K5YZr3Se8 (space group P3m1) by r2SCAN+rVV10 (remark: the magnetic order is undecided) -> net magnetization 0.1 μB per atom
Mg3Pt7Au4 (space group Cmmm) by r2SCAN -> net magnetization 0.0 μB per atom
double perovskite Ca₃TeO₆ by HSE06 -> net magnetization 0.0 μB per atom
Mg₃Co₂Ga₇ (space group C2/c) by r2SCAN -> net magnetization 0.0 μB per atom
TaFeRuAl (space group P4/nmm) by r2SCAN -> net magnetization 0.0 μB per atom
Sc₅SiTe₅ (space group C2/m) by r2SCAN+rVV10 -> net magnetization 0.0 μB per atom
TaNb2O6 (space group P42/mnm) by PBEsol -> net magnetization 0.0 μB per atom
BiAl(AsO₃)(BO₃) (space group P2₁) by r2SCAN -> net magnetization 0.0 μB per atom
sulvanite-type Cu₃VSe₄ by r2SCANh -> net magnetization 0.0 μB per atom
Ti7MoN8 (space group P63/mmc) by r2SCAN -> net magnetization 0.0 μB per atom
GaAsSe (space group P3m1) by r2SCAN -> net magnetization 0.0 μB per atom
InGaN₂ (space group P4̄2₁m) by r2SCAN -> net magnetization 0.0 μB per atom
Ti3O4 (space group Pmmm) by r2SCAN+U -> net magnetization 0.0 μB per atom
CeGd₃O₆ (space group Ia3̄) by r2SCAN (remark: the magnetic order is undecided) -> net magnetization 0.1 μB per atom
Sr₂Ca₅Zn₂As₂Se₆ (space group P3̄m1) by r2SCAN+rVV10 -> net magnetization 0.0 μB per atom
Cd₂ZnSe₃ (space group Pnma) by r2SCAN+rVV10 -> net magnetization 0.0 μB per atom